Computed values

Ba-Pt-Sn compound Ba₃Pt₇Sn₂ in No. 166, 119Sn Mössbauer spectrum by r2SCAN -> δIS (Sn, rel. to CaSnO₃ or SnO₂) 1.66 mm/s, Sn quadrupole splitting 0.93 mm/s, Vzz(Sn) -11.2 ×10²¹ V/m², asymmetry parameter η of the Sn EFG tensor 0.00
SnTe₂ (tin ditelluride) in No. 122, 119Sn Mössbauer spectrum by r2SCAN+rVV10 -> δIS (Sn, rel. to CaSnO₃ or SnO₂) 1.84 mm/s, Sn quadrupole splitting -0.11 mm/s, Vzz(Sn) 1.33 ×10²¹ V/m², asymmetry parameter η of the Sn EFG tensor 0.00
sodium tin fluoride (NaSnF₅) in No. 15, 119Sn Mössbauer spectrum by r2SCAN -> δIS (Sn, rel. to CaSnO₃ or SnO₂) -0.24 mm/s, Sn quadrupole splitting -1.72 mm/s, Vzz(Sn) 20.6 ×10²¹ V/m², asymmetry parameter η of the Sn EFG tensor 0.14
La-Pd-Sn compound LaPd₅Sn₂ in No. 71, 119Sn Mössbauer spectrum by r2SCAN -> δIS (Sn, rel. to CaSnO₃ or SnO₂) 1.75 mm/s, Sn quadrupole splitting -1.20 mm/s, Vzz(Sn) 13.5 ×10²¹ V/m², asymmetry parameter η of the Sn EFG tensor 0.65
rubidium potassium tin bromide (Rb₂KSnBr₅) in No. 36, 119Sn Mössbauer spectrum by r2SCAN+rVV10 -> δIS (Sn, rel. to CaSnO₃ or SnO₂) 4.05 mm/s, Sn quadrupole splitting -0.49 mm/s, Vzz(Sn) 5.66 ×10²¹ V/m², asymmetry parameter η of the Sn EFG tensor 0.51
MgSnAsP in Cc, 119Sn Mössbauer spectrum by r2SCAN+rVV10 -> δIS (Sn, rel. to CaSnO₃ or SnO₂) 1.65 mm/s, Sn quadrupole splitting -0.04 mm/s, Vzz(Sn) 0.46 ×10²¹ V/m², asymmetry parameter η of the Sn EFG tensor 0.34
Sc-Pt-Sn compound Sc₂Pt₂Sn in No. 127, 119Sn Mössbauer spectrum by r2SCAN -> δIS (Sn, rel. to CaSnO₃ or SnO₂) 1.76 mm/s, Sn quadrupole splitting -0.66 mm/s, Vzz(Sn) 7.98 ×10²¹ V/m², asymmetry parameter η of the Sn EFG tensor 0.00
V-Ga-Sn compound V₉Ga₂Sn in No. 47, 119Sn Mössbauer spectrum by r2SCAN -> δIS (Sn, rel. to CaSnO₃ or SnO₂) 1.47 mm/s, Sn quadrupole splitting -0.11 mm/s, Vzz(Sn) 1.20 ×10²¹ V/m², asymmetry parameter η of the Sn EFG tensor 0.68
La-Pt-Sn compound LaPt₄Sn in No. 216, 119Sn Mössbauer spectrum by r2SCAN -> δIS (Sn, rel. to CaSnO₃ or SnO₂) 2.55 mm/s, Sn quadrupole splitting 0.00 mm/s
Tl₂SnSeS in No. 11, 119Sn Mössbauer spectrum by r2SCAN+rVV10 -> δIS (Sn, rel. to CaSnO₃ or SnO₂) 2.63 mm/s, Sn quadrupole splitting 1.06 mm/s, Vzz(Sn) -12.8 ×10²¹ V/m², asymmetry parameter η of the Sn EFG tensor 0.12
platinum tin telluride (Pt₂SnTe₃) in No. 164, 119Sn Mössbauer spectrum by r2SCAN+rVV10 -> δIS (Sn, rel. to CaSnO₃ or SnO₂) 2.69 mm/s
BaSnTeO₆ in No. 149, 119Sn Mössbauer spectrum by r2SCAN -> δIS (Sn, rel. to CaSnO₃ or SnO₂) 0.15 mm/s, Sn quadrupole splitting -0.43 mm/s, Vzz(Sn) 5.18 ×10²¹ V/m², asymmetry parameter η of the Sn EFG tensor 0.00
Zr-Co-In-Sn compound Zr₄Co₂In₄Sn in No. 10, 119Sn Mössbauer spectrum by r2SCAN -> δIS (Sn, rel. to CaSnO₃ or SnO₂) 1.94 mm/s, Sn quadrupole splitting 1.67 mm/s, Vzz(Sn) -19.3 ×10²¹ V/m², asymmetry parameter η of the Sn EFG tensor 0.52
iridium tin phosphide (IrSnP) in No. 14, 119Sn Mössbauer spectrum by r2SCAN -> δIS (Sn, rel. to CaSnO₃ or SnO₂) 2.15 mm/s, Sn quadrupole splitting -1.29 mm/s, Vzz(Sn) 15.4 ×10²¹ V/m², asymmetry parameter η of the Sn EFG tensor 0.25
Rb2MgSnF6 in Fm-3m, 119Sn Mössbauer spectrum by r2SCAN -> δIS (Sn, rel. to CaSnO₃ or SnO₂) 4.56 mm/s, Sn quadrupole splitting 0.00 mm/s
Ba-Sr-Al-Sn compound Ba₄SrAl₅Sn in No. 187, 119Sn Mössbauer spectrum by r2SCAN -> δIS (Sn, rel. to CaSnO₃ or SnO₂) 1.91 mm/s, Sn quadrupole splitting 0.01 mm/s
Ca-Y-Pd-Sn compound CaYPd₄Sn₂ in No. 187, 119Sn Mössbauer spectrum by r2SCAN -> δIS (Sn, rel. to CaSnO₃ or SnO₂) 1.68 mm/s, Sn quadrupole splitting -1.51 mm/s, Vzz(Sn) 18.2 ×10²¹ V/m², asymmetry parameter η of the Sn EFG tensor 0.00
barium tin bismuth antimonide (Ba₂SnBiSb) in No. 59, 119Sn Mössbauer spectrum by r2SCAN+rVV10 -> δIS (Sn, rel. to CaSnO₃ or SnO₂) 2.14 mm/s, Sn quadrupole splitting 2.31 mm/s, Vzz(Sn) -27.4 ×10²¹ V/m², asymmetry parameter η of the Sn EFG tensor 0.34
Y-Au-Sn compound Y₅Au₂Sn in No. 140, 119Sn Mössbauer spectrum by r2SCAN -> δIS (Sn, rel. to CaSnO₃ or SnO₂) 1.70 mm/s, Sn quadrupole splitting 0.42 mm/s, Vzz(Sn) -5.03 ×10²¹ V/m², asymmetry parameter η of the Sn EFG tensor 0.00
Sc-Au-Sn compound Sc₄Au₃Sn in No. 166, 119Sn Mössbauer spectrum by r2SCAN -> δIS (Sn, rel. to CaSnO₃ or SnO₂) 1.86 mm/s, Sn quadrupole splitting -0.34 mm/s, Vzz(Sn) 4.09 ×10²¹ V/m², asymmetry parameter η of the Sn EFG tensor 0.00
Ca-Rh-In-Sn compound Ca₂Rh₂In₃Sn in No. 8, 119Sn Mössbauer spectrum by r2SCAN -> δIS (Sn, rel. to CaSnO₃ or SnO₂) 1.78 mm/s, Sn quadrupole splitting -1.10 mm/s, Vzz(Sn) 13.2 ×10²¹ V/m², asymmetry parameter η of the Sn EFG tensor 0.23
Ga-Al-Sn compound Ga₂Al₂Sn in No. 127, 119Sn Mössbauer spectrum by r2SCAN -> δIS (Sn, rel. to CaSnO₃ or SnO₂) 2.67 mm/s, Sn quadrupole splitting 0.90 mm/s, Vzz(Sn) -10.9 ×10²¹ V/m², asymmetry parameter η of the Sn EFG tensor 0.00
Ga4SnO7 in Pmn21, 119Sn Mössbauer spectrum by r2SCAN -> δIS (Sn, rel. to CaSnO₃ or SnO₂) 3.34 mm/s, Sn quadrupole splitting 1.64 mm/s, Vzz(Sn) -19.8 ×10²¹ V/m², asymmetry parameter η of the Sn EFG tensor 0.03
nickel tin silicide (Ni₉SnSi₂) in No. 123, 119Sn Mössbauer spectrum by r2SCAN -> δIS (Sn, rel. to CaSnO₃ or SnO₂) 1.45 mm/s, Sn quadrupole splitting -0.31 mm/s, Vzz(Sn) 3.72 ×10²¹ V/m², asymmetry parameter η of the Sn EFG tensor 0.00
thallium silver tin chloride (TlAg₂SnCl₈) in No. 2, 119Sn Mössbauer spectrum by r2SCAN+rVV10 -> δIS (Sn, rel. to CaSnO₃ or SnO₂) 0.82 mm/s, Sn quadrupole splitting -0.10 mm/s, Vzz(Sn) 1.03 ×10²¹ V/m², asymmetry parameter η of the Sn EFG tensor 0.95
Y-Mg-Sn compound Y₆Mg₂₃Sn in No. 225, 119Sn Mössbauer spectrum by r2SCAN -> δIS (Sn, rel. to CaSnO₃ or SnO₂) 1.97 mm/s, Sn quadrupole splitting 0.00 mm/s
TiFe4Sn in F-43m, 119Sn Mössbauer spectrum by r2SCAN -> δIS (Sn, rel. to CaSnO₃ or SnO₂) 1.32 mm/s, Sn quadrupole splitting 0.00 mm/s
In11Sn in P6/mmm, 119Sn Mössbauer spectrum by r2SCAN -> δIS (Sn, rel. to CaSnO₃ or SnO₂) 2.96 mm/s
La2Ru2Sn2N in C2/m, 119Sn Mössbauer spectrum by r2SCAN -> δIS (Sn, rel. to CaSnO₃ or SnO₂) 1.82 mm/s, Sn quadrupole splitting -1.15 mm/s, Vzz(Sn) 13.8 ×10²¹ V/m², asymmetry parameter η of the Sn EFG tensor 0.23
Cu2HgSnS4 in I-42m, 119Sn Mössbauer spectrum by r2SCAN -> δIS (Sn, rel. to CaSnO₃ or SnO₂) 1.66 mm/s, Sn quadrupole splitting 0.20 mm/s, Vzz(Sn) -2.47 ×10²¹ V/m², asymmetry parameter η of the Sn EFG tensor 0.00
1T-tin(IV) selenide, 119Sn Mössbauer spectrum by r2SCAN+rVV10 -> δIS (Sn, rel. to CaSnO₃ or SnO₂) 1.36 mm/s, Sn quadrupole splitting -0.01 mm/s, Vzz(Sn) 0.112 ×10²¹ V/m², asymmetry parameter η of the Sn EFG tensor 0.00
barium indium tin arsenide (Ba₂In₂Sn₂As) in No. 12, 119Sn Mössbauer spectrum by r2SCAN -> δIS (Sn, rel. to CaSnO₃ or SnO₂) 2.23 mm/s, Sn quadrupole splitting 1.56 mm/s, Vzz(Sn) -18.4 ×10²¹ V/m², asymmetry parameter η of the Sn EFG tensor 0.38